Nb3Fe [Pm-3n] was studied in DFT-r2SCAN, where its colour CIELAB (L*) equals 86, its colour CIELAB (a*) equals 1, its colour CIELAB (b*) equals 4 and its colour CIELAB (C*) equals 4.
Within r²SCAN+rVV10 shifted to the HSE06 gap, ScPaTe4 [C2/m] is found to have a refractive index at long wavelengths of 3.08, an electronic permittivity of 9.51, a refractive index at 589 nm of 4.01, a birefringence at long wavelengths of 0.438, a birefringence at 589 nm of 0.955 and an onset of direct absorption at 1 per μm of 1.76 eV.
Ba5Ta2O10 [Cmc21] was studied in DFT-r2SCAN, where its mean Bader charge (Ba) equals 1.57 e, its mean Bader charge (Ta) equals 2.90 e and its mean Bader charge (O) equals -1.37 e.
Within DFT-r2SCAN, Au3CuSr2Zn4 [P-4m2] is found to have a mean Bader basin volume (Sr) of 19.1 Å³, a mean Bader basin volume (Cu) of 18.6 Å³, a mean Bader basin volume (Au) of 28.2 Å³ and a mean Bader basin volume (Zn) of 16.3 Å³.
Pd2YZn3 [P6/mmm] was studied in DFT-r2SCAN, where its electrons per atom (filled shells, Y 4d) equals 2.2, its band centre from the Fermi level (filled shells, Y 4d) equals -2.36 eV, its electrons per atom (filled shells, Pd 4d) equals 9.5, its band centre from the Fermi level (filled shells, Pd 4d) equals -3.33 eV, its electrons per atom (filled shells, Zn 3d) equals 10 and its band centre from the Fermi level (filled shells, Zn 3d) equals -7.46 eV.
BaIr2B2 [I4/mmm] was studied in DFT-r2SCAN, where its shear modulus equals 67.0 GPa, its Young's modulus equals 167 GPa, its Poisson ratio equals 0.25, its density equals 10.2 g/cm³, its hydrostatic bulk modulus equals 98.5 GPa and its universal anisotropy index equals 2.6.
Within DFT-r2SCAN, ordered PbZr0.4Ti0.6O3 [Pmm2] is found to have a gap slope with pressure of -17.1 meV/GPa, a calculated gap slope with log volume of 1.36 eV, a calculated least direct gap slope with log volume of 1.31 eV and a hydrostatic bulk modulus of 79.3 GPa.
Br8InLi2Pa [P2/m] was studied in DFT-HSE06, where its calculated least direct gap equals 1.36 eV, its calculated band gap with spin-orbit coupling equals 1.12 eV and its calculated least direct gap with spin-orbit coupling equals 1.16 eV.